DFT results

When acetic acid adsorbed on bare monoclinic ZrO2(001) (coverage 0.93 per nm², intact) is calculated with r2SCAN+rVV10 (remark: the surface is metastable, as it has a lower form; a bond of the surface opens), the shortest bond from adsorbate O to surface Zr is 2.00 Å, the shortest bond from adsorbate C to surface O is 1.40 Å, the shortest hydrogen bond (O-H···O, from the adsorbate's H to the acceptor) is 2.19 Å, the largest change in C-O bond length on adsorption is 0.145 Å, the largest change in O-H bond length on adsorption is 0.009 Å and the largest change in C-C bond length on adsorption is 0.008 Å.